Experiment gives CoP3 (Im-3) a formation enthalpy of -48.9 kcal/mol (298 K). When skutterudite cobalt triphosphide is calculated with revPBE+D3, the heat of formation is -0.6 eV atom⁻¹.